Simulation summary

amorphous In-Ga-Zn oxide (In:Ga:Zn = 2:3:1), O atom (bonded to 1 In, 1 Ga and 1 Zn; 3.94 Å from the defect) at an O vacancy (charge 0; the missing O was bonded to 1 In and 2 Ga; nearest metals Ga at 1.7 Å, Ga at 1.8 Å, In at 2.6 Å, In at 3.2 Å and Zn at 3.5 Å) by HSE06 on r²SCAN geometries (remark: such values missed their lab check; a learned potential made the glass) -> quadrupole coupling C_Q of ¹⁷O -4.15 MHz
amorphous In-Ga-Zn-O (In:Ga:Zn = 1:4:1), Ga atom (bonded to 4 O; to 5 O without the defect; 2.73 Å from the defect) at interstitial H (charge +1; as a hydroxyl; nearest metals Ga at 2.3 Å, Zn at 2.4 Å, Zn at 2.4 Å, Ga at 2.7 Å and Ga at 3.0 Å) by r²SCAN (remark: such values missed their lab check; a learned potential made the glass) -> quadrupole coupling C_Q of ⁷¹Ga 26.4 MHz, field-gradient asymmetry η 0.46
N substituting for O near the a-Al₂O₃/a-In₃GaZn₂O₈ interface, mixed Ga/In/Zn coordination (1/1/2), 6.9 Å inside a-In₃GaZn₂O₈ from interface 1 by r²SCAN (remark: one site in one model; includes a wider rearrangement of the stack; not converged with the cell's size; its depth differs with its charge; the same calculation in HSE06 missed its lab check) -> effective correlation energy U (charge +4) -0.22 eV, effective correlation energy U (charge +3) 0.42 eV
splitting of Co(CO)₃(NO)* into Co(CO)₃* + NO* on the mixed cobalt/silicon-terminated CoSi₂(110) surface by optB88-vdW//rev-vdW-DF2 (remark: this method puts whole depositions too far uphill; a bond is so stretched that an adsorbate may be little more than its pieces; a ligand is bound by another atom than usual) -> reaction energy (each species adsorbed separately) -0.39 eV
step H₂* + F* → HF* + H* on Mo(321) with a preadsorbed F coverage of 10.8 nm⁻², supercell area of 1.11 nm² by rev-vdW-DF2 (remark: this method missed its lab check on clean surfaces' barriers) -> activation barrier from the separately adsorbed reactants 0.95 eV, reverse activation barrier from the separately adsorbed products 0.69 eV
C diffusion along the coincident-site Ru(0001)/TiN(111) heterointerface (Ti-terminated TiN), 16:13 coincidence cell, rotation angle 13.9°, TiN strained by 0.3% and 0.3% by r²SCAN (remark: this method missed its lab check; an idealized interface) -> segregation energy from its most stable site in bulk Ru (negative if bound) -2.02 eV
amorphous In-Ga mixed oxide with a molar In-to-Ga ratio of 1:5, O atom (neighbours Ga at 1.84 Å (which has 4 O), Ga at 1.98 Å (3 O), In at 2.22 Å (6 O); 3.14 Å from the defect) at an O vacancy (charge 0; the missing O was bonded to 1 In and 2 Ga; nearest metals In at 1.8 Å, Ga at 1.8 Å, Ga at 3.0 Å, Ga at 3.1 Å and Ga at 3.5 Å) by r²SCAN ΔSCF (remark: not checked against measurements; a learned potential made the glass) -> core-level O 1s binding-energy shift (relative to its element's mean in the defect-free film) -0.35 eV
oxygen interstitial close to the amorphous HfO₂/amorphous Al₂O₃ interface, 1.8 Å from interface 1 in a-HfO₂, coordinated by 2 Al and 1 O in the +2 charge state and by 4 Al in the -2 charge state by TASK (remark: one site in one model; shallow levels aren't counted; the defect moves or rebonds away from this site; its depth differs with its charge) -> stable charge with the Fermi level at the VBM of amorphous HfO2 1 e, stable charge with the Fermi level at the CBM of amorphous HfO2 -2 e